LAK on r²SCAN geometries predicts that an H atom (neighbours Ga at 1.62 Å (which has 3 O), In at 2.19 Å (3 O); nearest O at 2.70 and 2.83 Å) at an O vacancy holding one H (charge 0; as H on metal; the missing O was bonded to 1 In, 1 Ga and 1 Zn; nearest metals In at 1.8 Å, Zn at 2.0 Å, Ga at 2.3 Å, In at 3.7 Å and Zn at 4.1 Å) in amorphous InGaZnO4 of low density (4.75 g/cm³) (remark: not checked against measurements; a learned potential made the glass; this form is never the stable one in HSE06) has an isotropic hyperfine coupling a_iso(¹H) of 99 MHz, a ¹H hyperfine interaction along the principal axis of weakest coupling of 89.0 MHz, an intermediate-magnitude principal value of the ¹H hyperfine tensor of 89.0 MHz and a principal value of A(¹H) with the largest magnitude of 120 MHz.